Computed values

## trigonal Zr<sub>2</sub>TiNb<sub>3</sub>N<sub>6</sub> [P3m1, no. 156], neutral Ti-on-Nb antisite (site 2 of 3), 48-atom supercell, referenced to the pure elements
DFT-r2SCAN results
formation energy: -0.8 eV

## AgCuAl3 [I4mm], neutral Ag vacancy, 45-atom cell, from the pure elements
DFT-r2SCAN results
formation energy: 0.3 eV

## tetragonal EuTa<sub>2</sub>O<sub>6</sub> [P4/mmm, no. 123], neutral interstitial Li atom, 36-atom supercell, referenced to the pure elements
DFT-r2SCAN results
formation energy: -0.6 eV

## monoclinic Co<sub>3</sub>NiGe<sub>8</sub> [C2, no. 5], neutral native Ge interstitial, 36-atom supercell, referenced to the pure elements
DFT-PBEsol results
formation energy: 2.7 eV

## FrCdCl3 [Pm-3m], neutral Cd interstitial, 40-atom cell, from the pure elements
PET-MAD-S 1.6 (machine-learned potential) results
formation energy: 3.0 eV

## Sr2HfPtO6 [C2/m], neutral Pt interstitial, 30-atom cell, from the pure elements
MS0 results
remark: doubtful: it includes the strain energy of another functional's geometry
formation energy: 6.4 eV

## Sr2Pt3AuSi4 [P-4m2], neutral Si vacancy (site 2 of 3), 40-atom cell, from the pure elements
PET-OMat-S (machine-learned potential) results
formation energy: 1.2 eV

## monoclinic Ga<sub>2</sub>NP [Cm, no. 8], neutral N monovacancy (site 2 of 3), 24-atom supercell, referenced to the pure elements
MACE-MPA-0 (machine-learned potential) results
formation energy: 1.6 eV

## tetragonal Y<sub>3</sub>ScIr<sub>4</sub> [P4/mmm, no. 123], neutral Sc monovacancy, 32-atom supercell, referenced to the pure elements
DFT-HSE06 results
remark: doubtful: it includes the strain energy of another functional's geometry
formation energy: 5.3 eV

## monoclinic MnGeCl<sub>4</sub> [C2/m, no. 12], neutral Mn monovacancy, 36-atom supercell, referenced to the pure elements
DFT-HSE06 results
remark: doubtful: it includes the strain energy of another functional's geometry
formation energy: 4.7 eV

## CaMg2Rh [Cmcm], neutral Rh-on-Mg antisite, 32-atom cell, from the pure elements
DFT-HSE06 results
remark: doubtful: it includes the strain energy of another functional's geometry
formation energy: 0.7 eV

## cubic Mg<sub>6</sub>SiO<sub>8</sub> [Fm-3m, no. 225], neutral O monovacancy (6-fold site), 60-atom supercell, referenced to the pure elements
DFT-HSE06 results
remark: doubtful: it includes the strain energy of another functional's geometry
formation energy: 7.1 eV

## trigonal lithium iodate (LiIO<sub>3</sub>) [P3, no. 143], neutral I monovacancy, 30-atom supercell, referenced to the pure elements
PBEsol+D3(BJ) results
remark: doubtful: it includes the strain energy of another functional's geometry
formation energy: 7.2 eV

## rhombohedral Ta<sub>2</sub>RuNiSi<sub>2</sub> [R3m, no. 160], neutral Si monovacancy (4-fold site), 24-atom supercell, referenced to the pure elements
r2SCAN+rVV10 results
formation energy: 4.6 eV

## ScZr2InN [P4/mmm], neutral In vacancy, 30-atom cell, from the pure elements
TM results
remark: doubtful: it includes the strain energy of another functional's geometry
formation energy: 3.6 eV

## monoclinic Sb<sub>3</sub>AsTe<sub>3</sub> [C2/m, no. 12], neutral Te monovacancy (site 1 of 3), 42-atom supercell, referenced to the pure elements
optPBE-vdW results
remark: doubtful: it includes the strain energy of another functional's geometry
formation energy: 1.5 eV

## monoclinic Mn<sub>2</sub>Fe<sub>3</sub>Co<sub>4</sub>Ni<sub>3</sub> [Cm, no. 8], neutral Co monovacancy (next to 5 Co, 4 Mn and 3 Ni), 36-atom supercell, referenced to the pure elements
DFT-r2SCAN results
remark: doubtful: it includes the strain energy of another functional's geometry
formation energy: 1.2 eV

## NbAgIn2 [P4/mmm], neutral Nb interstitial, 32-atom cell, from the pure elements
rev-vdW-DF2 results
remark: doubtful: it includes the strain energy of another functional's geometry
formation energy: 4.6 eV

## orthorhombic CaNi<sub>5</sub>Al<sub>7</sub> [Imm2, no. 44], neutral Al monovacancy (next to 8 Al, 1 Ca and 5 Ni), 26-atom supercell, referenced to the pure elements
DFT-HSE06 results
remark: doubtful: it includes the strain energy of another functional's geometry
formation energy: 2.3 eV

## hexagonal LaAl<sub>3</sub>Ge<sub>2</sub> [P6<sub>3</sub>/mmc, no. 194], neutral Al-on-La antisite, 48-atom supercell, referenced to the pure elements
DFT-PBEsol results
formation energy: 3.8 eV

## Ti3AuC [Pm-3m], neutral Ti vacancy, 40-atom cell, from the pure elements
DFT-PBEsol results
remark: doubtful
formation energy: 4.0 eV

## monoclinic Ti<sub>4</sub>CoPt<sub>3</sub>Si<sub>4</sub> [Pm, no. 6], neutral Ti-on-Pt antisite (site 3 of 3), 24-atom supercell, referenced to the pure elements
DFT-PBEsol results
formation energy: 1.4 eV

## tetragonal Zr<sub>4</sub>PdAu [P4/mmm, no. 123], neutral Au-on-Zr antisite (14-fold site), 24-atom supercell, referenced to the pure elements
DFT-r2SCAN results
formation energy: 0.5 eV

## tetragonal Sr<sub>2</sub>ScIr<sub>4</sub>Ge<sub>3</sub> [P-4m2, no. 115], neutral native Ir interstitial, 30-atom supercell, referenced to the pure elements
DFT-r2SCAN results
formation energy: 1.6 eV